Simulation summary

AsCdGeP (C2) | PBEsol | E − E(Cc ordering): 3.327 meV atom⁻¹
As3SnZn2 (Cm), Imm2 order | MACE-MPA-0 (machine-learned potential) | E − E(Cc ordering): -0.454 meV atom⁻¹
ordered Hg0.5Zn0.5Se0.5Te0.5 (C2), P1 order with 67% unlike pairs | HSE06 | E − E(Cc ordering): 6.549 meV atom⁻¹
Cu2S3Si (Cm) | r2SCAN | E − E(Cc ordering): 130.5 meV atom⁻¹